Simulation summary

| formula | space group | method | remark | result |
|---|---|---|---|---|
| hexagonal Ga₃Hf₂Mn | P6₃/mmc | r2SCAN | - | largest on-site spin moment (sphere-integrated) 3.36 Bohr magnetons; energy of the lowest competing magnetic order relative to the lowest altermagnetic order -80 meV per magnetic atom |
| orthorhombic Ca₂GaGe₃ | Fmmm | r2SCAN | - | electric field gradient (EFG) V_zz at gallium nuclei -4.35 ×10²¹ V/m²; Ga-site field-gradient asymmetry parameter 0.07; magnitude of the Ga quadrupole coupling constant 18.0 MHz; maximum gallium nuclear quadrupole resonance (NQR) frequency 9.01 MHz |
| hexagonal C₂SSeY₄ | P6̄m2 | HSE06 | - | theoretical E_g^dir 0.99 eV; theoretical band gap including spin-orbit coupling 0.52 eV |
| orthorhombic Ca₃MoN₃ | Cmcm | r2SCAN | - | N_3d(E_F) of Ca in states/(eV·Ca atom) 0.028; N_4d(E_F) of Mo in states/(eV·Mo atom) 0.15; N_2p(E_F) of N in states/(eV·N atom) 0.025 |
| hexagonal B₄CrMn | P6/mmm | r2SCAN | - | shortest B–B distance 1.74 Å; minimum chromium–boron bond distance d_min 2.29 Å; minimum manganese–boron bond distance d_min 2.31 Å |
| monoclinic As₂BaGeO₈ | C2/m | r2SCAN | - | hole mass along the b-axis 1.2 m0; hole eff. mass (13° from [101̄]) 3.5 m0; hole eff. mass (11° from [101]) 40 m0 |
| rhombohedral ErLi₄Se₈Y₃ | R3̄m | r2SCAN shifted to the HSE06 gap | 4f levels left out | theoretical absorption edge offset above E_g 1.14 eV; optical absorption edge at 10 μm⁻¹ (direct transitions only) 3.59 eV; α_direct at λ = 589 nm 0.00 per μm; limiting efficiency of a 0.5-micrometre-thick solar cell based on the direct absorption spectrum 0.8 % |
| monoclinic AgHgO₈S₂ | C2/m | r2SCAN | - | mean atoms-in-molecules (AIM) charge on Ag 1.16 e; mean atoms-in-molecules (AIM) charge on Hg 1.31 e; mean atoms-in-molecules (AIM) charge on S 4.04 e; mean atoms-in-molecules (AIM) charge on O -1.32 e |
| rhombohedral BiPt₄Te₈ | R3̄m | r2SCAN+rVV10 | - | width of the hyperbolic frequency range 0.00 eV; mean ε2 over 800–2500 nm (interband only, no Drude term) 30 |
| orthorhombic Ba₂FIO | Cmme | r2SCAN+SOC | - | r2SCAN band gap with spin-orbit coupling 4.00 eV |
| TlInCl2 | Amm2 | r2SCAN+rVV10 | - | effective electron mass in the b direction 0.34 m0; electron mass parallel to the a-axis 0.35 m0; electron effective mass along c 0.43 m0 |
| orthorhombic AlCaPt | Pnma | r2SCAN | - | ε_2 at 3 eV excluding the intraband (Drude) term 11; ε_2 at 5 eV excluding the intraband (Drude) term 5.1 |
| monoclinic Br₆InRb₂Tl₃ | C2/m | r2SCAN+rVV10 | - | c-axis hole effective mass 0.44 m0; hole mass along the b-axis 0.45 m0; hole effective mass perpendicular to the bc plane 41 m0 |
| tetragonal F₂HgIn₂ | I4/mmm | r2SCAN | - | ε_2 at 0.5 eV excluding the intraband (Drude) term 0.01; ε_2 at 0.75 eV excluding the intraband (Drude) term 0.00; ε_2 at 1 eV excluding the intraband (Drude) term 0.00; ε_2 at 1.25 eV excluding the intraband (Drude) term 0.12; ε_2 at 1.5 eV excluding the intraband (Drude) term 0.32; ε_2 at 2 eV excluding the intraband (Drude) term 12 |
| monoclinic Ba₃OS₂ | C2/c | r2SCAN+rVV10 | - | hole mass along the b-axis 3.4 m0; hole eff. mass (8° from ab-plane normal) 4.5 m0; hole effective mass at 8 degrees from the crystallographic a direction 6.8 m0 |
| rhombohedral Ag₂CaZn₉ | R3̄m | r2SCAN | - | E_f -0.16 eV per atom |
| monoclinic Ba₂GeSe₂Te₂ | P2₁/m | r2SCAN+rVV10 | - | K_0 30 GPa |
| orthorhombic Cu₄LaSr | Pmmm | r2SCAN | metallic, and in good metals electrons carry most of the heat | ratio of bulk to shear moduli (K/G) 3.45; speed of longitudinal sound waves 3.66 km s⁻¹; transverse speed of sound 1.67 km s⁻¹; average sound velocity 1.89 km s⁻¹; characteristic Debye temperature Θ 203 K; amorphous limit of the lattice thermal conductivity 0.51 W/(m K) |
| trigonal CsF₆GeTl | P312 | r2SCAN | - | cesium 5p occupation number per atom 6.0; DOS-weighted average of E − E_VBM over occupied Cs 5p states -5.46 eV; thallium 6s occupation number per atom 1.9; DOS-weighted average of E − E_VBM over occupied Tl 6s states -1.57 eV; thallium 6p occupation number per atom 0.3; DOS-weighted average of E − E_VBM over occupied Tl 6p states -2.94 eV |
| orthorhombic FeNiPd₄ | Cmmm | r2SCAN | - | E_f -0.14 eV per atom |
| tetragonal CrH₁₂N₄O₄Pd | I4₁/amd | r2SCAN+rVV10 | - | nitrogen 2p occupation number per atom 4.3; DOS-weighted average of E − E_VBM over occupied N 2p states -5.51 eV; hydrogen 1s occupation number per atom 0.4; DOS-weighted average of E − E_VBM over occupied H 1s states -6.71 eV |
| C18H16N2O6 | P-1 | r2SCAN+rVV10 shifted to the HSE06 gap | - | optical absorption edge at 1 μm⁻¹ (direct transitions only) 3.40 eV; theoretical absorption edge offset above E_g 0.12 eV; optical absorption edge at 10 μm⁻¹ (direct transitions only) 4.34 eV; α_direct at λ = 589 nm 0.00 per μm; limiting efficiency of a 0.5-micrometre-thick solar cell based on the direct absorption spectrum 1.6 % |
| rhombohedral Ag₂Br₆CsIn | R3 | HSE06 | - | theoretical E_g^dir 2.31 eV; theoretical band gap including spin-orbit coupling 2.18 eV |
| Mg5Pt4Cu | P4/mmm | r2SCAN | - | E_f -0.74 eV per atom |